Simulation summary

- nickeline (NiAs) (P63/mmc): DFT (PBE) bulk modulus B_0 135 GPa